r2SCAN run on the 180° domain wall on (100) in polar orthorhombic (Pca21) ZrO2, with the tetragonal pattern kept and the polar layers shifted by half a cell (remark: not checked against measurements; the wall didn't survive in r2SCAN+rVV10) finished: EDW = 334.8 mJ/m², barrier to translate the whole wall by one step with each O remaining in its original cation tetrahedron = 5.8 mJ/m²
HSE06 on r2SCAN+rVV10 geometries run on 180° ferroelectric domain wall parallel to (010) in the polar orthorhombic (Pca2_1) phase of HfO₂, half-unit-cell shift of the polar layers, tetragonal pattern preserved, +2% biaxial strain transverse to the polar axis (remark: not checked against measurements) finished: EDW = 185.4 mJ/m², barrier to translate the whole wall by one step with each O remaining in its original cation tetrahedron = 50.8 mJ/m²